First-principles data

| Compound | Symmetry | System | measured | Functional | Result |
|---|---|---|---|---|---|
| ZrFeOs2B2 | Cmmm | spins 120° spiral | - | DFT (LDA) | net moment 0.00 μB per atom |
| rhombohedral CrB2 | R-3m | under biaxial strain of -2.4% in the (10-10) plane | unstrained CrB2 (P6/mmm): density 5.15 g/cm³ | DFT (r2SCAN) | lattice constant a 2.912 Å; lattice constant c 18.65 Å; density 5.450 g/cm³; mean distance to the nearest neighbour 1.830 Å; shortest distance from Cr to its first shell of neighbours 2.049 Å; longest distance from Cr to its first shell of neighbours 2.197 Å |
| orthorhombic Nb8Mo6FeNi | Fmmm | pressure: 6 GPa | - | PET-MAD-S 1.6 (machine-learned potential) | volume 15.6 Å³ per atom |
| tetragonal Zn2VSe4 | I-4 | under biaxial strain of +1.2% in the (001) plane | - | DFT-PBEsol | density of states within about 0.2 eV of the Fermi level 0.390 states/eV per atom; spin polarisation near the Fermi level 99.56 %; largest spin moment on one atom 1.068 μB; energy relative to the unstrained cell 0.829 meV/atom; mean in-plane stress, positive in tension 0.559 GPa |
| orthorhombic AgAu5In2 | Pmm2 | - | - | DFT-PBEsol | volume 17.9 Å³ per atom |
| trigonal HgMnTe2 | P3m1 | same cell size and shape as HgZnTe2 | - | PBEsol+DMFT | largest lasting moment of a d shell in the paramagnet 4.248 μB; largest instantaneous moment of a d shell 4.306 μB |
| monoclinic HfZrV4Mo2C6 | Pm | - | - | DFT-PBEsol | volume 11.0 Å³ per atom |
| Cd3MgS2Te2 | Pmm2 | +1.6% biaxial strain in the (100) plane, other dimensions held | - | hybrid DFT (HSE06) | calculated smallest direct gap 1.644 eV |